Crystal & Symmetry & Case & Theory & Remark & Formation energy [eV] \\
\hline
orthorhombic Nb$_3$As$_2$P & Imm2 & neutral niobium monovacancy (site 2 of 4), 36-atom cell, from the pure elements & r2SCAN+SOC & doubtful: it includes the strain energy of another functional's geometry & 4.4 \\
tetragonal Y$_2$Pt$_3$CuGe$_4$ & P$\bar{4}$m2 & neutral copper-on-yttrium antisite defect, 30-atom cell, from the pure elements & r2SCAN+SOC & doubtful: it includes the strain energy of another functional's geometry & 4.5 \\
monoclinic In$_4$N$_3$P & Pm & neutral nitrogen monovacancy (site 1 of 3), 32-atom cell, from the pure elements & HSE & doubtful: it includes the strain energy of another functional's geometry & 0.9 \\
La3Pt2Si4 & C2/m & neutral Pt-on-Si antisite (next to 2 Pt and 1 Si), 27-atom cell, from the pure elements & HSE & doubtful: it includes the strain energy of another functional's geometry & 0.2 \\
tetragonal MgPt$_2$Ni & P4/mmm & neutral oxygen interstitial, 32-atom cell, from the pure elements & GGA-PBEsol & - & 1.6 \\
orthorhombic ScAl$_2$ & Cmmm & neutral hydrogen interstitial, 72-atom cell, Al-rich & DFT-LDA & doubtful: it includes the strain energy of another functional's geometry & -0.2 \\
rhombohedral Sc$_4$IrNi$_2$ & R$\bar{3}$m & neutral scandium monovacancy (7-fold site), 28-atom cell, from the pure elements & r²SCAN & - & 3.2 \\
tetragonal Au$_8$Cu & I4/mmm & neutral oxygen interstitial, 27-atom cell, Cu-rich & GGA-PBEsol & - & 1.3 \\
trigonal FrAgGeF$_6$ & P312 & neutral silver self-interstitial, 27-atom cell, from the pure elements & r²SCAN & - & 2.2 \\
tetragonal Ba$_2$Pd$_4$SnSb$_3$ & P$\bar{4}$m2 & neutral antimony monovacancy (5-fold site), 30-atom cell, from the pure elements & N12 & doubtful: it includes the strain energy of another functional's geometry & 2.3 \\
monoclinic Pd$_4$CuSn & C2/m & neutral copper monovacancy, 36-atom cell, from the pure elements & r²SCAN & - & 1.0 \\
tetragonal Ta$_4$IrCo & P4/mcc & neutral cobalt monovacancy, 24-atom cell, from the pure elements & GGA-PBEsol & - & 3.0 \\